Calculated properties

amorphous InGaZnO4 of low density (5.24 g/cm³), Zn atom (bonded to 4 O; 3.90 Å from the defect) at an O vacancy holding two H (charge 0; as two H on metals; the missing O was bonded to 2 In and 2 Zn; nearest metals Zn at 2.1 Å, In at 2.2 Å, Zn at 2.6 Å, In at 3.2 Å and Ga at 3.4 Å) | r2SCAN (remark: such values missed their lab check; a learned potential made the glass; includes a lasting rearrangement of the glass) | quadrupole coupling C_Q of ⁶⁷Zn: -33.2 MHz | field-gradient asymmetry η: 0.64